Simulation summary

When an indium-for-silicon substitution (In_Si) in SrRh6Ge3Si (P-6m2) (1 in every 6 substituted) is calculated with DFT (PBEsol), the electronic density of states near the Fermi level (within about 0.4 eV) is 0.432 states/eV per atom. When Mn2Cr3AlS8 (R-3m) is calculated with r2SCAN+rVV10, the max. atomic spin moment ms is 4.268 Bohr magnetons. We ran DFT (r2SCAN) on the (001) surface of Pt2NiCu3 (I41/amd) (22.0 Å film) and found that its electronic density of states near the Fermi level (within about 0.2 eV) is 0.865 states/eV per atom. When a platinum-for-palladium substitution (Pt_Pd) (12-fold site) in SrPd6Si4 (P-6m2) (1 in every 18 substituted) is calculated with DFT (r2SCAN), the a is 7.078 angstrom, the unit cell dimension c is 3.991 angstrom, the mean dopant–neighbour distance over the 12 closest atoms is 2.818 angstrom and the volumetric strain based on volume per atom is 0.008 %.